Simulation summary

## Zn₂LaGe₂ (P3̄m1, #164)
DFT (LDA) results
DOS near EF (about ±0.2 eV): 0.495 states/eV per atom

## Sr2CaNi3Si6 (C2/m)
SevenNet-0 (machine-learned potential) results
E_f: -0.57 eV/atom

## InRu₂Y₃ (P4/mmm, #123), -1% biaxial strain parallel to (110)
DFT-HSE06 results
mean atomic volume: 21.6 A^3/atom

## TiAl3-type Pd₃V, -1% biaxial strain parallel to (001)
DFT-r2SCAN results
remark: without LO-TO splitting
highest Γ-point phonon frequency: 223 cm⁻¹

## Cs₃SbTe₃ (R3m, #160)
DFT (LDA) results
E_f: -0.79 eV/atom

## IrCuSrGe₂ (I4̄m2, #119)
vdW-DF-cx results
remark: doubtful: it includes the strain energy of another functional's geometry
E_f: -0.44 eV/atom

## IrCaKH₆ (F4̄3m, #216)
N12 results
remark: without LO-TO splitting
highest Γ-point phonon frequency: 2050 cm⁻¹

## Cu₂NiSi (I4/mmm, #139)
PBEsol+DMFT results
max. long-lived d moment (PM state): 0.035 μB
maximum instantaneous local moment of a d shell: 0.936 μB
effective mass enhancement: 1.087

## GaW₄C₂As (P6̄m2, #187)
PET-OMAD-S (machine-learned potential) results
mean atomic volume: 13.3 A^3/atom

## Al2NP (P-4m2)
DFT-r2SCAN results
D_calc: 2.793 g/cc
mean nearest-neighbor separation: 2.094 angstrom
length of lattice vector a: 3.529 angstrom
c lattice constant: 9.445 angstrom
⟨dNN⟩ (Al site, 4-fold coordination): 2.137 angstrom

## TaRh2Zn (I4/mmm)
DFT-r2SCAN results
length of lattice vector a: 4.098 angstrom
c lattice constant: 6.911 angstrom
D_calc: 12.94 g/cc
mean nearest-neighbor separation: 2.680 angstrom

## ZnAl2GeO6 (P-3m1)
rVV10 results
remark: doubtful; without LO-TO splitting
highest Γ-point phonon frequency: 862 cm⁻¹

## AlIn₃P₃As (Amm2, #38)
r²SCAN+D3(BJ)-ATM results
static dielectric constant: 11.9

## SrIrZn2 (R3m), -3% biaxial strain in the (0001) plane
DFT-r2SCAN results
out-of-plane strain ε⊥ for the (0001) orientation: 1.787 %

## CaMgSi2Al (I-4m2), on the lattice of CaMgGa2Al
DFT (LDA) results
DOS near EF (about ±0.2 eV): 0.376 states/eV per atom

## ZnTi₂Si (P4/mmm, #123)
DFT-HSE06 results
mean atomic volume: 14.8 A^3/atom